| Compound | Symmetry | Case | Functional | Remark | Result |
|---|---|---|---|---|---|
| the gas-phase dissociation VOF⁻ → VO + F⁻ | - | - | ωB97M-V//ωB97X-D3(BJ) | not checked against measurements | dissociation energy at 0 K 3.96 eV |
| amorphous SiO2 on amorphous InGaZnO4 | - | O atom (bonded to 2 Si at 1.63 Å with an angle of 131°; 4.9 Å from the defect's centre; 5.5 Å into the amorphous SiO2 from the interface) at an O vacancy (charge 0; 3.0 Å into the amorphous SiO2 from the interface) in a stack | PBEsol ΔSCF on HSE06 geometries | atoms' shifts narrowly missed their lab check; one small model of the interface | ΔE_B(O 1s) relative to the same atom in the defect-free system -0.04 eV; initial-state O 1s binding energy shift relative to the same atom in the defect-free structure -0.04 eV; core-hole screening contribution to the O 1s shift with respect to the same atom in the absence of the defect 0.00 eV |
| (0001)-oriented α-Al2O3 with a hydroxylated surface, 15.3 bridge-bonded OH per nm² | - | reaction O-H* + (O)2Hf(NEtMe)2* → (O)3Hf(NEtMe)* + HNEtMe (later ligand exchange; following O-H* + Hf(NEtMe)4 → O-Hf(NEtMe)3* + HNEtMe and then O-H* + O-Hf(NEtMe)3* → (O)2Hf(NEtMe)2* + HNEtMe; the grafted Hf is bonded to two O and one OH of the surface), 1.37 nm² surface cell | r2SCAN+rVV10 | this method missed its lab check on barriers | ΔE‡ 0.06 eV; reverse barrier height with respect to the products in their adsorbed state 0.96 eV; E_a,overall incl. desorption (largest energy increase from any state to a later one) 1.00 eV |
| gaseous RhH(CO)4 | - | name: tetracarbonylhydridorhodium | binary-encounter-Bethe (BEB) theory on Hartree-Fock orbitals with an ωB97M-V threshold | not checked against measurements; Hartree-Fock's electronic state may differ from DFT's | total electron-impact ionization cross section at the peak 15.4 Å²; electron energy E_max at peak ionization cross section 94 eV |
| Nb(CH3O)_ads + H_ads -> Nb_ads + CH3OH_ads on NbSi2(10-12) (Si-terminated) | - | - | harmonic transition-state theory on optB88-vdW//rev-vdW-DF2 | the same calculation in rev-vdW-DF2 missed its lab check on barriers; a much lower path may exist | log10 of the forward rate coefficient in s⁻¹ per surface site at 200 °C, for unit coverages of the reactants -13.4; log10 of the forward rate coefficient in s⁻¹ per surface site at 300 °C, for unit coverages of the reactants -8.9; log10 of the forward rate coefficient in s⁻¹ per surface site at 400 °C, for unit coverages of the reactants -5.8 |
| B substitutional at the Se site of freestanding single-layer 2H-MoSe2 | - | - | r2SCAN+rVV10 | a lower bound, as the guest's own compounds aren't counted; not checked against measurements | formation energy of the neutral defect (Mo-rich, B from α-B) 2.42 eV; formation energy of the neutral defect (Se-rich, B from α-B) 3.44 eV |
| amorphous InGaZnO_x (In/Ga/Zn molar ratio 1/1/4) | - | O atom (neighbours Ga at 1.84 Å (which has 3 O), Zn at 1.96 Å (4 O), In at 2.07 Å (6 O); 3.0 Å from the defect) at an O vacancy (charge 0; the missing O was bonded to 1 Ga and 2 Zn; nearest metals Zn at 1.5 Å, Ga at 1.6 Å, Zn at 1.8 Å, Zn at 3.4 Å and In at 3.6 Å) | r2SCAN with half a core hole | such values missed their lab check; a learned potential made the glass | O K-edge absorption onset shift relative to the same atom without the defect -0.85 eV; O K-edge absorption centroid shift relative to the same atom without the defect 0.07 eV |
| gas-phase ion-pair formation e⁻ + SiMe3(OtBu) → SiMe3⁺ + OtBu⁻ + e⁻ | - | - | ωB97M-V//ωB97X-D3(BJ) | not checked against measurements | thermochemical threshold E_th(0 K) 9.40 eV |
| amorphous Si3N4 with 4.3 NH2 and 4.3 NH per nm², carrying the product of Ru(tmm)(CO)3 → Ru(tmm)(CO)2* + CO | - | reaction Ru(tmm)(CO)2* + H2 → Ru(tmm)(CO)2(H2) (which leaves the surface), 1.16 nm² cell | r2SCAN+rVV10 | not checked against measurements; its edge-sharing tetrahedra may be unusually reactive; one patch of a glass that a learned potential made; the slab has a lower form | adsorbed-product state energy with respect to the isolated reactants 0.15 eV; energy of the separated products relative to the separated reactants 0.85 eV; product desorption energy 0.70 eV |
| an isolated pair of neutral Ti and Ni atoms | - | lowest electronic state found | scalar-relativistic r2SCAN | - | highest occupied orbital eigenvalue ε_H at 1.8 Å -3.55 eV |
| bare W(110) | - | MoCl5 adsorbed on a full inhibitor layer of butanethiol (bound by BuSH → C4H9* + S* + ½ H2; 2.7 per nm²), 1.48 nm² cell, gas at 10 Pa | transition-state theory on rev-vdW-DF2//r2SCAN+rVV10 | not checked against measurements; the inhibitors move aside, over an unknown barrier; with estimated vibrations | log10 of the equilibrium fractional coverage by the intact molecule at 400 °C, ignoring reactions 0.0 |
| uncharged 180° domain wall in an NbOI2-type monolayer of NbOBr2 | - | at +4% strain along the metal-oxygen chain axis with the other axis held, started within a pair of chains, two walls per 2 cells | DFT-PBEsol | not checked against measurements; the wall may be at a saddle, and functionals differ widely | DW energy E_DW (negative if the striped state is preferred) 2.55 meV/Å; maximum polar displacement within a domain as a fraction of the single-domain value 0.99 |
| TiN (titanium(III) nitride) | Fm-3m | oxygen atoms randomly occupying nitrogen lattice sites, 2.9 defects per 100 lattice sites, i.e. 6% of the N sublattice | r2SCAN on PBEsol geometries | - | Fermi-level DOS per atom 0.38 states/(eV atom) |
| Ag (metallic silver) | Fm-3m | substitutional Sb solute on the Ag site at a coherent (111) twin boundary, relative to the bulk site | PBEsol on rescaled r2SCAN geometries (VASP) | not checked against measurements | site energy ΔE in a hexagonal (ABA) stacking environment, 0.0 Å from the central plane of the planar defect -0.044 eV; site energy at 2.4 Å from the fault center (cubic stacking) -0.033 eV |
| Cl in place of Al at the RuAl(110) / TiN(111) (Ti-terminated) coincidence interface | - | 1.64 nm² of interface per solute atom, surface cell ratio 13:21, relative rotation 11.3°, residual TiN strain 1.7% / -1.2% | RPBE | the same calculation in r2SCAN missed its lab check; an idealized interface, with no sites tried inside the TiN; a lower, rearranged form isn't counted; the conductor would break within itself first | Rice-Wang change in cleavage work per impurity atom (negative when embrittling), impurity left on the TiN side of the cleaved interface -3.44 eV |
| rutile titanium(IV) oxide | P42/mnm | complex of an oxygen-site vacancy and an aluminum atom occupying a titanium lattice site (VO–AlTi), charge 0, spin 1/2, about C1 symmetry, nucleus: Ti with 6 O at 1.91 to 2.01 Å, 3.54 Å from the atom with the most spin | r2SCAN on HSE06 geometries | hardly checked against measurements for such a metal; the orbital term is left out, and may be large; in a test radical the isotropic part was over 25% off the all-electron value | ⁴⁷Ti anisotropic hyperfine coupling b (A∥ = a + 2b) -0.61 MHz |